Calculated properties

At the HSE level, the Fe5Ir(010) surface (#65) (8.6 Å slab) shows a work function of 3.23 eV.